First-principles data

* ZrZn3 intermetallic in P6_3/mmc, (10-10) facet, slab: large: RPBE adsorption energy of OH by RPBE -0.42 eV
* Sr2LaTa3O11 in Immm: DFT-r2SCAN density 7.03 g/cm³, energy above competing phases 24 meV/atom, cohesive energy 7.03 eV/atom